Calculated properties

Q: What does optB88-vdW give for V$_{6}$CoPd in Pm$\bar{3}$ (remark: doubtful: it includes the strain energy of another functional's geometry)?
A: The energy of mixing from V3Co and V3Pd in the Pm-3n structure is 15.65 meV/atom.